Calculated properties

According to DFT (r2SCAN), Ni3CdN (space group Pm-3m) has a ρ_calc of 9.03 g cm⁻³, a decomposition energy ΔE_d (compound minus competing phases) of -94 meV per atom, a crystal binding energy relative to isolated atoms of 4.06 eV/atom and a total density of states (TDOS) at E_F of 0.50 per eV per atom. At the DFT (r2SCAN) level, BaIrAsH (space group P4/nmm) shows a ρ_calc of 8.35 g cm⁻³, a crystal binding energy relative to isolated atoms of 4.31 eV/atom and a total density of states (TDOS) at E_F of 0.37 per eV per atom. At the r2SCAN+rVV10 level, wurtzite MnTe shows a ρ_calc of 4.90 g cm⁻³, a decomposition energy ΔE_d (compound minus competing phases) of 34 meV per atom and a crystal binding energy relative to isolated atoms of 3.52 eV/atom. In the lab, MnTe (P63/mmc) shows a cohesive energy of 585 kJ/mol (heats of formation). In the lab, MnTe (hexagonal, P63/mmc) shows a density of 6 g/cm³ (298 K). According to r2SCAN+rVV10, orthorhombic TiNI (space group Pca21) has a ρ_calc of 4.08 g cm⁻³, a decomposition energy ΔE_d (compound minus competing phases) of 118 meV per atom and a crystal binding energy relative to isolated atoms of 4.99 eV/atom.